Computed values

BaFe4Sb12 (Im-3) | DFT (PBE) | magnetic moment per atom 0.10 μB per atom
BaSrCr2O6 (Fm-3m), +2% biaxial strain in the (001) plane | DFT (PBEsol) | magnetic moment per atom 0.00 μB per atom
L12 Fe3Ga (Pm-3m), -1.5% biaxial strain in the (001) plane | DFT (PBEsol) | magnetic moment per atom 1.71 μB per atom
Sr2HfRuO6 (C2/m) | MS2 | magnetic moment per atom 0.20 μB per atom